Calculated properties

According to HISS, a Si vacancy with added H near the interface of Si4O5N2 on Si(001) (1.0 Å into the Si from interface 1) (remark: one site in one model; the passivant doesn't stay bonded at the defect; the defect moves or rebonds away from this site; not checked against measurements) has a binding energy E<sub>b</sub> referenced to an isolated H atom, positive for a bound state, with the defect charge unchanged at +1 of 3.67 eV, a H detachment energy to a free atom (electron chemical potential at the Si valence band top, positive if bound) of 3.67 eV and an energy gained on binding a free hydrogen atom when the Fermi level lies at silicon mid-gap of 3.66 eV.
According to PBEsol (partly with r2SCAN force constants) + T-matrix and Boltzmann transport, a Cd atom occupying a Ga lattice site (Cd<sub>Ga</sub>) in monoclinic gallium(III) oxide (q = -1 defects on Ga(oct) sites at 1E20/cm³, excl. free-carrier scattering) (remark: the same calculation in r2SCAN missed its lab check on dopants that give free carriers; the defect's scattering is probably a little low) has an average phonon-defect scattering rate at 1.5 THz of 2.7 ns⁻¹, an average phonon-defect scattering rate at 2 THz of 29 ns⁻¹, an average phonon-defect scattering rate at 3 THz of 63 ns⁻¹, an average phonon-defect scattering rate at 4 THz of 67 ns⁻¹ and an average phonon-defect scattering rate at 6 THz of 59 ns⁻¹.
According to r2SCAN+rVV10//rev-vdW-DF2, the CH<sub>2</sub>NH<sub>2</sub>* → CH<sub>2</sub>NH* + H* step on a η2-CuAl(001) slab with Al/Cu termination, Miller indices referred to axes b < c < a (remark: not checked against measurements) has a reaction energy for separately adsorbed reactants and products of 0.40 eV.
At the RPBE level, Co-for-Al substitution at the CSL interface of RuAl(110) and WC-type TaN(0001) (Ta-terminated) (1 solute per 1.51 nm², 6:10 surface unit cell match, twist angle 24.7°, TaN strain 1.6% and -0.5%) (remark: the same calculation in r2SCAN missed its lab check; an idealized interface, with no sites tried inside the TaN; the conductor would break within itself first) shows a Δ(2γ_int) per solute atom in the Rice-Wang model, solute on the RuAl fracture surface (negative = embrittling) of 0.45 eV.
According to DFT-HSE06, a Mn atom occupying a Si lattice site (Mn<sub>Si</sub>) in zinc blende Si<sub>0.5</sub>Ge<sub>0.5</sub> [F-43m, cubic] (an ordered alloy, charge -1, spin 2, about Cs symmetry, nucleus: Mn with 4 Ge at 2.46 to 2.52 Å, part of the defect and with the most spin) (remark: may be spin-contaminated) has a net spin within the atom's Voronoi cell of 4.465 electrons, a PAW-sphere s spin population of the atom of 0.041 electrons, a PAW-sphere p spin population of the atom of 0.048 electrons and an integrated d spin density inside the atomic PAW sphere of 4.071 electrons.
At the DFT-r2SCAN level, a Ga atom (bonded to 4 O; 3.50 Å from the defect) at an O vacancy (charge 0; the missing O was bonded to 1 Ga and 2 Zn; nearest metals Ga at 1.4 Å, Zn at 1.5 Å, Zn at 1.8 Å, Ga at 3.3 Å and Ga at 3.4 Å) in amorphous Ga-Zn oxide (Ga:Zn = 1:1) (remark: such values missed their lab check; a learned potential made the glass) shows a C_Q(⁷¹Ga) of 26.2 MHz and an EFG asymmetry parameter η of 0.23.
At the rev-vdW-DF2//r2SCAN+rVV10 level, MgCp2 adsorbed on bare rutile TiO2(110) (coverage 0.87 per nm², reacted: split into MgC5H5 (on O) and C5H5 (on Ti), 5 Mg-C bonds opened) (remark: not checked against measurements; depends on the slab's thickness; other products may be lower) shows an E<sub>ads</sub> for reactive adsorption from the gas phase (negative if exothermic) of -1.66 eV.
According to LAK on r2SCAN geometries, a Ga atom (bonded to 4 O; 2.11 Å from the defect) at an O vacancy holding one H (charge +1; as H on metal; the missing O was bonded to 3 Ga; nearest metals Ga at 1.8 Å, Ga at 2.1 Å, Ga at 2.9 Å, Ga at 3.1 Å and Ga at 3.7 Å) in gallium zinc oxide (amorphous, 5 Ga per 1 Zn) (remark: such values missed their lab check; a learned potential made the glass; includes a lasting rearrangement of the glass) has a C_Q(⁷¹Ga) of 31.6 MHz.